Computed values

DFT (PBEsol) gives tetragonal sodium bismuth disulfide (I4$_{1}$/amd) (+0.5% [110] uniaxial strain) a lattice constant a of 5.630 Å, a lattice constant c of 11.61 Å, a density ρ of 5.343 g/cm^3, an average distance from each atom to its closest neighbor of 2.801 Å, a minimum distance from S to its nearest neighbors of 2.796 Å and a maximum first-shell bond length around sulfur of 3.010 Å.

DFT (r2SCAN) gives orthorhombic Ge$_{3}$SeTe$_{2}$ (Immm) a lattice constant a of 4.138 Å, a lattice constant b of 5.870 Å, a lattice constant c of 12.39 Å, a density ρ of 6.090 g/cm^3 and an average distance from each atom to its closest neighbor of 2.890 Å.